First-principles data

With r2SCAN meta-GGA, we obtain for Ca6Pd5Au (Immm) a Ca–Pd nearest-neighbor distance of 3.02 Å and a Ca–Au nearest-neighbor distance of 3.07 Å. With r2SCAN meta-GGA, we obtain for CaIr5Zn7 (Imm2) an Ir–Zn nearest-neighbor distance of 2.54 Å and a Ca–Zn nearest-neighbor distance of 2.82 Å. Calculations on La2MgZrO6 (P21/c) with r2SCAN meta-GGA yield a Zr–O nearest-neighbor distance of 2.09 Å, a Mg–O nearest-neighbor distance of 2.10 Å and a La–O nearest-neighbor distance of 2.39 Å. Calculations on Zr2Zn (Cmcm) with r2SCAN meta-GGA yield a Zr–Zn nearest-neighbor distance of 2.87 Å. With r2SCAN+rVV10, we obtain for ErTmAg2Te4 (Cmm2) an Ag–Te nearest-neighbor distance of 2.86 Å, a Tm–Te nearest-neighbor distance of 2.99 Å and an Er–Te nearest-neighbor distance of 3.00 Å. With r2SCAN meta-GGA, we obtain for RbLa2C6O6N6Cl (P63/m) a C–O nearest-neighbor distance of 1.29 Å, a C–N nearest-neighbor distance of 1.34 Å, a La–O nearest-neighbor distance of 2.62 Å, a La–Cl nearest-neighbor distance of 2.91 Å and a Rb–O nearest-neighbor distance of 2.98 Å. Calculations on NaMnCrCl6 (P-31c) with r2SCAN+U yield a Cr–Cl nearest-neighbor distance of 2.37 Å, a Mn–Cl nearest-neighbor distance of 2.54 Å and a Na–Cl nearest-neighbor distance of 2.83 Å. Calculations on TlSnIF2 (P21/m) with r2SCAN+rVV10 yield a Sn–F nearest-neighbor distance of 2.03 Å, a Tl–F nearest-neighbor distance of 2.71 Å and a Tl–I nearest-neighbor distance of 3.26 Å. With r2SCAN meta-GGA, we obtain for MoNi2Pd (Pmmm) a d_NN(Ni–Ni) of 2.55 Å, a Mo–Ni nearest-neighbor distance of 2.58 Å and a Ni–Pd nearest-neighbor distance of 2.63 Å. With r2SCAN+rVV10, we obtain for SrSAt (C2/m) a d_NN(S–S) of 2.14 Å, a Sr–S nearest-neighbor distance of 3.00 Å and a Sr–At nearest-neighbor distance of 3.39 Å. With r2SCAN+rVV10, we obtain for ZnIn2Te2Se2 (C2) a Zn–Se nearest-neighbor distance of 2.48 Å, an In–Se nearest-neighbor distance of 2.62 Å and a Zn–Te nearest-neighbor distance of 2.65 Å. Calculations on MgSc5N6 (C2/m) with r2SCAN meta-GGA yield a Sc–N nearest-neighbor distance of 2.20 Å and a Mg–N nearest-neighbor distance of 2.28 Å. With r2SCAN meta-GGA, we obtain for TaPt2Cu (Pmmn) a Ta–Pt nearest-neighbor distance of 2.66 Å and a Pt–Cu nearest-neighbor distance of 2.71 Å. Calculations on ScNi3Si2 (C2/m) with r2SCAN meta-GGA yield a Ni–Si nearest-neighbor distance of 2.19 Å, a Sc–Ni nearest-neighbor distance of 2.79 Å and a Sc–Si nearest-neighbor distance of 2.80 Å. Calculations on C14H10BrN3O3S (P-1) with r2SCAN+rVV10 yield a H–N nearest-neighbor distance of 1.02 Å, a C–H nearest-neighbor distance of 1.08 Å, an O–N nearest-neighbor distance of 1.22 Å, a C–O nearest-neighbor distance of 1.23 Å, a C–N nearest-neighbor distance of 1.34 Å and a d_NN(C–C) of 1.38 Å. With r2SCAN+rVV10, we obtain for GeAs (R-3m) a d_NN(Ge–Ge) of 2.44 Å and a Ge–As nearest-neighbor distance of 2.45 Å.